DFT results

* SiS2 (P21/c), S on Si's site: r²SCAN+rVV10 with HSE06 band edges transition level ε(+/2+) measured from the VBM 0.77 eV, transition level ε(+/2+) measured down from the CBM 3.31 eV, transition level ε(-/0) measured from the VBM 2.56 eV, transition level ε(-/0) measured down from the CBM 1.53 eV, transition level ε(2-/-) measured from the VBM 2.67 eV, transition level ε(2-/-) measured down from the CBM 1.41 eV
* Bi2OSe2 (P4/nmm, No. 129), Bi(i) diffusion, ion charge: 3, path: the easiest: HSE06 on a learned potential's paths migration energy barrier 1.07 eV